First-principles data

Compound	System	Theory	Remark	σ(E_f) over sites, q = +1 [eV]	σ(E_f) over sites, q = -1 [eV]
nitrogen incorporated in place of oxygen in an amorphous InGaZnO4 network quenched at 3 kelvin per picosecond	Fermi level at the conduction-band minimum, relative to ½N2 and ½O2	DD-PBE0	a learned potential made the glass; not checked against measurements, and a related check on crystals missed	0.37	0.28